We ran optB88-vdW on a neutral interstitial nitrogen atom (N_i) in CuAu7 [Fm-3m, #225] (32-atom cell, Au-rich growth conditions) (remark: doubtful: it includes the strain energy of another functional's geometry) and found that its E_form is 3.2 eV.
When a neutral Al-on-In antisite (site 1 of 2) in In3Al2GaN6 [Cm] (36-atom cell, from the pure elements) is calculated with GGA-PBEsol, the E_form is -3.2 eV.
We ran DFT-LDA on a neutral silicon antisite on the germanium site (SiGe) (site 1 of 3) in Ge3Si [R-3m, #166] (72-atom cell, Si-rich growth conditions) (remark: doubtful: it includes the strain energy of another functional's geometry) and found that its E_form is 0.1 eV.
When the neutral manganese self-interstitial (Mn_i) in CsMnSb [P4/nmm, #129] (24-atom simulation cell, with respect to the elemental phases) is calculated with r²SCAN (remark: doubtful: it includes the strain energy of another functional's geometry), the E_form is 2.3 eV.
When a neutral selenium antisite on the cadmium site (SeCd) (next to 3 Se and 1 Te) in Cd3Se2Te [Cmc2_1, #36] (36-atom simulation cell, with respect to the elemental phases) is calculated with r²SCAN, the E_form is 2.9 eV.
When the neutral tantalum self-interstitial (Ta_i) in TaNbP2 [Cm, #8] (36-atom simulation cell, with respect to the elemental phases) is calculated with GGA-PBEsol, the E_form is 6.0 eV.
When a neutral magnesium monovacancy (VMg) (site 3 of 3) in Mg5S4Te [R-3m, #166] (30-atom simulation cell, with respect to the elemental phases) is calculated with GGA-PBEsol, the E_form is 3.0 eV.
We ran AM05 on a neutral germanium monovacancy (VGe) (next to 4 Si) in SnSi2Ge3 [I-4m2, #119] (54-atom simulation cell, with respect to the elemental phases) (remark: doubtful: it includes the strain energy of another functional's geometry) and found that its E_form is 2.6 eV.
When a neutral aluminum monovacancy (VAl) (next to 8 Al, 3 Nb and 1 Ti) in TiNbAl6 [C2/m, #12] (24-atom simulation cell, with respect to the elemental phases) is calculated with r2SCAN+rVV10, the E_form is 3.1 eV.
When a neutral selenium monovacancy (VSe) (next to 3 Ti) in TiSnS2Se2 [P3m1, #156] (24-atom simulation cell, with respect to the elemental phases) is calculated with DFT-LDA (remark: doubtful: it includes the strain energy of another functional's geometry), the E_form is 2.0 eV.
We ran GGA-PBEsol on a neutral Fe-on-P antisite in Fe3P [I-4] (32-atom cell, Fe-rich) and found that its E_form is 1.4 eV.
When a neutral tellurium monovacancy (VTe) (site 1 of 2) in Zr3Se4Te2 [P3m1, #156] (36-atom simulation cell, with respect to the elemental phases) is calculated with rVV10, the E_form is 2.8 eV.